{"formula": "C8H18N2NiO6", "sg": "P21", "xc": "r²SCAN+rVV10", "computed E_g^dir [eV]": 3.63}
{"formula": "AuNaCl6", "sg": "C2/m", "xc": "r²SCAN+rVV10", "electron effective mass [m_0]": 3.20}
{"formula": "RhFe2", "sg": "Cmcm", "xc": "r2SCAN", "N(E_F) [per eV per atom]": 0.39}
{"formula": "Pu2RbBr5", "sg": "I4/mcm", "xc": "r²SCAN+rVV10", "formation energy from the elements [eV/atom]": -1.91}
{"formula": "CsHSO4", "sg": "P21/c", "xc": "HSE06", "computed E_g^dir [eV]": 7.45, "computed band-gap energy (incl. SOC) [eV]": 7.45}
{"formula": "AlRuNiV", "sg": "F-43m", "xc": "r2SCAN", "3p-projected electron count per Al site in the occupied bands": 2.5, "aluminum 3p band centre (filled states only, Fermi level at zero) [eV]": -3.81}
{"formula": "antiperovskite PbLa3C", "xc": "r2SCAN", "avg. Bader vol. (La) [Å^3]": 25.4, "avg. Bader vol. (Pb) [Å^3]": 49.5, "avg. Bader vol. (C) [Å^3]": 18.3}
{"formula": "SnPd5As", "sg": "P4/mmm", "xc": "r2SCAN", "product of resistivity and electron mean free path along the least favourable axis [×10⁻¹⁶ Ω m²]": 15.3}
{"formula": "Ga3Ni4Ba2Ge", "sg": "P-4m2", "xc": "r2SCAN", "volume-normalized absorption cross section of a small nanosphere in water (400–700 nm) [μm²/μm³]": 28, "volume-normalized absorption cross section of a small nanosphere in water (700–1350 nm) [μm²/μm³]": 6.0}
{"formula": "SnAl2FeO6", "sg": "P1", "xc": "r²SCAN+U", "modulus of elasticity in shear [GPa]": 94.8, "modulus of elasticity [GPa]": 246, "Poisson's ratio ν": 0.30, "crystal density [g cm⁻³]": 5.45, "bulk modulus [GPa]": 198, "universal anisotropy": 0.60}
{"formula": "La6AuSn2", "sg": "P-62m", "xc": "r2SCAN", "avg. Bader vol. (La) [Å^3]": 29.1, "avg. Bader vol. (Au) [Å^3]": 37.4, "avg. Bader vol. (Sn) [Å^3]": 43.2}
{"formula": "La6Ag5", "sg": "Immm", "xc": "r2SCAN", "plasma frequency [eV]": 2.86, "rms Fermi velocity ⟨v_F²⟩^(1/2) [×10⁵ m/s]": 2.86, "ρλ [×10⁻¹⁶ Ω m²]": 19.1, "ħω_p,min [eV]": 2.49, "ω_p,max [eV]": 3.12, "ρ_0λ along the best axis [×10⁻¹⁶ Ω m²]": 16.2}
{"formula": "InPt2Ba5", "sg": "I4/mcm", "xc": "r2SCAN", "modulus of elasticity in shear [GPa]": 10.3, "modulus of elasticity [GPa]": 27.4, "Poisson's ratio ν": 0.33, "crystal density [g cm⁻³]": 6.58, "bulk modulus [GPa]": 26.6, "universal anisotropy": 0.51}
{"formula": "CeAg2K3Br9", "sg": "P-3m1", "xc": "r²SCAN+rVV10 shifted to the HSE06 gap", "static index of refraction (electronic only)": 2.28, "electronic part of the relative permittivity (ε_el)": 5.18, "refractive index at 589 nm": 1.54, "long-wavelength birefringence": 0.116, "Δn(589 nm)": 0.040, "lowest photon energy with direct absorption coefficient α_dir ≥ 1 μm⁻¹ [eV]": 1.35}
{"formula": "Sn2Cs2Se2S", "sg": "C2/m", "xc": "HSE06", "computed E_g^dir [eV]": 1.01, "computed band-gap energy (incl. SOC) [eV]": 0.85, "computed direct band gap with SOC [eV]": 0.98}
{"formula": "In4Pd2Ba", "sg": "Pnma", "xc": "r2SCAN", "product of resistivity and electron mean free path along the least favourable axis [×10⁻¹⁶ Ω m²]": 40.0}
{"formula": "Au (gold)", "sg": "R-3m", "xc": "r2SCAN", "product of resistivity and electron mean free path along the least favourable axis [×10⁻¹⁶ Ω m²]": 9.58}
{"formula": "La5CaSb6", "sg": "C2/m", "xc": "r²SCAN+rVV10", "5d-projected electron count per La site in the occupied bands": 2.0, "4f-projected electron count per La site in the occupied bands": 0.1, "lanthanum 4f band centre (filled states only, Fermi level at zero) [eV]": -0.71, "5s-projected electron count per Sb site in the occupied bands": 1.6, "antimony 5s band centre (filled states only, Fermi level at zero) [eV]": -8.02, "5p-projected electron count per Sb site in the occupied bands": 4.0}
{"formula": "Au4AgPt", "sg": "Cmmm", "xc": "r2SCAN", "N(E_F) [per eV per atom]": 0.26}
{"formula": "Ni6Zr5Mg", "sg": "Immm", "xc": "r2SCAN", "mean ε2 over 800–2500 nm (interband only, no Drude term)": 41}
{"formula": "MgIn2S4 (magnesium indium sulfide)", "sg": "R-3m", "xc": "r²SCAN+rVV10 shifted to the HSE06 gap", "computed optical absorption onset relative to E_g [eV]": 0.39, "lowest photon energy with direct absorption coefficient α_dir ≥ 10 μm⁻¹ [eV]": 3.58, "direct contribution to the absorption coefficient at 589 nm [per μm]": 0.57, "ideal PCE at 0.5 μm absorber thickness (direct transitions only) [%]": 14.9}
{"formula": "Ac2SI2", "sg": "R-3m", "xc": "r²SCAN+rVV10", "iodine 5p band centre (filled states only, Fermi level at zero) [eV]": -4.43}
{"formula": "YSiBO5", "sg": "P3121", "xc": "r2SCAN", "4d-projected electron count per Y site in the occupied bands": 1.0, "occupied Y 4d band centre relative to the VBM [eV]": -3.55, "3p-projected electron count per Si site in the occupied bands": 0.9, "occupied Si 3p band centre relative to the VBM [eV]": -4.92, "2p-projected electron count per B site in the occupied bands": 1.1, "occupied B 2p band centre relative to the VBM [eV]": -6.44}
{"formula": "Al4InPd3La2", "sg": "P-4m2", "xc": "r2SCAN", "unscreened Drude plasma energy [eV]": 3.93, "minimum Drude plasma frequency over polarization directions [eV]": 2.53, "lowest volume plasmon energy E_p [eV]": 12.95, "plasmonic quality factor −ε_1/ε_2 at 633 nm": 0.16, "solar absorptance of an opaque sample [%]": 40, "daylight transmission at 10 nm thickness [%]": 29}